First-principles data

According to r2SCAN on r2SCAN+rVV10 geometries, a surface Hf atom (bonded to 4 O, 2 F and H; 1.1 Å below the adsorbate-free surface's top heavy atom) beside intact adsorbed SiH4 on fluorinated monoclinic HfO2(001), with 7.6 bridging F per nm² (coverage 0.95 per nm²) (remark: one of several forms of this termination; the surface is metastable, as it has a lower form) has a Bader charge of Hf (ground state) of 2.63 e and a Bader charge of Hf (with the core hole, counting its charge) of 2.79 e.

At the DFT-r2SCAN level, Hf migration by the vacancy mechanism in Ni2Al3 (P-3m1) (starting from Hf on Ni's site and a vacancy of Ni, whose lowest pair has Hf moved to Al's site) shows a Bader charge of Hf (at the transition state) of 1.01 e, a magnetic moment of Hf (at the transition state) of 0 μB, a relaxation volume (at the transition state) of 15.9 Å³, a shortest Hf-Ni distance (at the transition state) of 2.61 Å and a shortest Hf-Al distance (at the transition state) of 2.62 Å.

According to DFT-r2SCAN, the hafnium-germanium pair (HfY–GeY) in cubic Y₂O₃ (Ia3̄, No. 206) (charge -2, on the Y site with 6 O at 2.28 Å and the Y site with 6 O at 2.25 to 2.33 Å, atom: Hf with 6 O at 1.97 to 2.22 Å, part of the defect) has a Bader charge of Hf (ground state) of 2.60 e.

At the DFT-r2SCAN level, hafnium diffusing by the vacancy mechanism in ZrC (Fm3̄m, No. 225) (substitutional on the Zr site, paired with V_Zr) shows a Bader charge of Hf (at the transition state) of 1.46 e, a magnetic moment of Hf (at the transition state) of 0 μB, a relaxation volume (at the transition state) of 4.1 Å³ and a shortest Hf-C distance (at the transition state) of 1.96 Å.

According to DFT-r2SCAN, a Hf atom (bonded to 6 O at 2.05 to 2.43 Å and 1 N at 2.09 Å; bonded to the added N; 2.8 Å into the orthorhombic Hf0.5Zr0.5O2 from the electrode's outer plane that the polarization points towards) at N on O's site (1.5 Å outside the electrode's outer plane that the polarization points towards) in a stack of orthorhombic Hf0.5Zr0.5O2 between TiN(111) electrodes with 5.6 more O per nm² (remark: one small model of the interface; the oxide has a head-to-head domain wall) has a Bader charge of Hf (ground state) of 2.60 e and a gain of electrons on the atom with a core hole (in the bands within about 1 eV of the Fermi level) of 0.54.